Calculated properties

compound & symmetry & functional & result \\
\hline
LaIrGa5 & P4/mmm & DFT (r2SCAN) & occupation n_5d per La atom 2.6; La 5d-band center vs. EF (occupied states) -2.84 eV; occupation n_4f per La atom 0.2; La 4f-band center vs. EF (occupied states) -1.50 eV; occupation n_5d per Ir atom 8.0; Ir 5d-band center vs. EF (occupied states) -3.22 eV \\
YO(NO3) & Pcca, orthorhombic & r²SCAN+rVV10 & DOS effective mass m*_DOS (holes) 10 m0; hole effective density of states (Nv) at 300 K 8.4e+20 per cm³; valence-band separation Ev1 − Ev2 0.00 eV \\
LaIn & P4/mmm, tetragonal & DFT (r2SCAN) & bulk modulus K 47 GPa \\
InSn & Cmmm, orthorhombic & DFT (r2SCAN) & In 5s partial density of states at the Fermi level per eV per In atom 0.14; In 5p partial density of states at the Fermi level per eV per In atom 0.28; Sn 5s partial density of states at the Fermi level per eV per Sn atom 0.081; Sn 5p partial density of states at the Fermi level per eV per Sn atom 0.44 \\
Gd4N2SeS2 & C2/m & DFT (r2SCAN) & principal EFG component Vzz at the N site -1.96 ×10²¹ V/m²; EFG asymmetry parameter η at the N site 0.18; magnitude of e²qQ/h at the N site 0.970 MHz; highest N NQR frequency 0.772 MHz; principal EFG component Vzz at the Se site 5.53 ×10²¹ V/m²; EFG asymmetry parameter η at the Se site 0.70 \\
C10H2F4O2S & P-1 & r²SCAN+rVV10 & m*_DOS (electrons) 1.6 m0; 300 K effective density of conduction-band states NC 4.8e+19 per cm³; energy difference between the first and second conduction bands 0.48 eV; effective hole mass 7.1 m0; DOS effective mass m*_DOS (holes) 7.5 m0; hole effective density of states (Nv) at 300 K 5.2e+20 per cm³ \\
Sr2CaTe3 & P-3m1, trigonal & r²SCAN+rVV10 & ratio of bulk modulus to shear modulus 1.57; compressional wave velocity 3.88 km s⁻¹; transverse wave speed cT 2.28 km s⁻¹; Debye-averaged speed of sound 2.53 km s⁻¹; Debye characteristic temperature 229 K; minimum lattice thermal conductivity κ_min 0.44 W/mK \\
KMgVBr6 & C2/c & r²SCAN+U+rVV10 & effective electron mass in the a direction 4.4 m0; electron effective mass along b 8.1 m0 \\
NH4Fe(HAsO4)2 & P-1 & r²SCAN+U shifted to the HSE06 gap & RI at 589 nm (33° from the c axis) 1.74; refractive index at 589 nm in a direction 53° from the a axis 1.78; refractive index at 589 nm in a direction 26° from the b axis 1.83 \\
NaV2O5 & Pmn2_1, orthorhombic & r²SCAN+U & highest spin moment in any atom-centred sphere 0.55 μB; energy by which the best altermagnetic configuration is favored over the best non-altermagnetic one -23 meV per magnetic atom \\
CaPtO3 & Pnma, orthorhombic & DFT (r2SCAN) & CBM effective mass 2.50 m0 \\
La2SnI2 & P-3m1, trigonal & r²SCAN+rVV10 & E_f -1.4 eV atom⁻¹ \\